Calculated properties

| Formula | Functional | Remark | Result |
|---|---|---|---|
| indium-arsenic-selenium glass (7 at.% In, 31 at.% As and 62 at.% Se) | r2SCAN with HSE06's shift | a learned potential made the glass; this method failed a lab check: Tauc gap, between like materials | calculated Tauc gap 1.49 eV |
| Ge27.8Ba8.3O63.9 glass | r2SCAN with HSE06's shift | a learned potential made the glass | calculated Tauc gap 4.37 eV; refractive index at 633 nm 1.757 |
| Sn16.4Ga7.7In7.7W3.1O65.2 glass | r2SCAN with HSE06's shift | a learned potential made the glass | calculated Tauc gap 2.94 eV; refractive index at 633 nm 2.041 |
| amorphous Ge23As7Se39S31 | r2SCAN with HSE06's shift | a learned potential made the glass; this method failed a lab check: Tauc gap, between like materials | calculated Tauc gap 2.04 eV |